DFT results

ZB gallium(III) arsenide, gallium-gallium pair (GaAs–GaAs), charge q = 0, electron spin 1, symmetry ≈ Cs by PBEsol on HSE06 geometries (remark: the ground state is unsure; not a gapped ground state in this method) -> net spin magnetization summed over all As sites 0.88 electrons, net spin magnetization summed over all Ga sites 1.12 electrons